Computed values

Calculations on the reaction O-H* + AsH3 → O-AsH2* + H2 (with that O pulled off the surface in the product's settled form, so that the unit has no bond to the surface) on amorphous Al2O3 with 7.2 OH per nm² (1.11 nm² cell) with r2SCAN+rVV10 (remark: one patch of a glass that a learned potential made; the slab has a lower form) yield a Bader charge of the reacting As atom at the transition state of 1.10 e.